Task: estimate the TASK result for extra O atom at an interstitial site near the amorphous HfO2/amorphous InGaZn4O7 interface (2.4 Å into the amorphous HfO2 from interface 1, bonded to 3 Hf + 1 O at charge +2, bonded to 4 Hf at charge -2) (remark: one site in one model; a metastable level in HSE06; the glass itself may hold the carrier; the defect moves or rebonds away from this site; its depth differs with its charge; the same calculation in HSE06 missed its lab check).
Answer: transition level above valence band of amorphous InGaZn4O7 (+2/+1) 0.75 eV